AsN₃Zn₂ [#36] by HSE → theoretical minimum direct energy gap 3.126 eV